Calculated properties

BaFe2P2O8(100) surface (space group P-1) (4.0 Å film) was studied in vdW-DF-C09 (remark: doubtful: it includes the strain energy of another functional's geometry), where its surface energy equals 0.83 J/m2.
Within PBEsol, the (001) surface of monoclinic HfO2 (space group P21/c) (10.3 Å film) is found to have a surface energy of 1.73 J/m2.
The (100) surface of TiSe (space group Pnma) (6.4 Å film) was studied in PET-OMAD-S (machine-learned potential) (remark: doubtful: the cells may differ in a second way, such as a distortion that only some of them made, so their differences needn't come from the stated change), where its surface energy equals 1.45 J/m2.
In2NP(100) surface (space group Pmn21) (3.8 Å film) was studied in PBEsol, where its surface energy equals 0.66 J/m2.
rock-salt PbSe(110) surface (11.0 Å film) was studied in PET-OMAD-S (machine-learned potential), where its surface energy equals 0.50 J/m2.
CsCl-type RbCl(110) surface (8.2 Å film) was studied in PBE+D3(BJ) (remark: doubtful: it includes the strain energy of another functional's geometry), where its surface energy equals 0.30 J/m2.
AuAg(10-10) surface (space group R-3m) (4.2 Å film) was studied in MACE-MPA-0 (machine-learned potential), where its surface energy equals 0.76 J/m2.
VWN2(100) surface (space group Imm2) (8.4 Å film) was studied in PET-OMAD-S (machine-learned potential), where its surface energy equals 2.87 J/m2.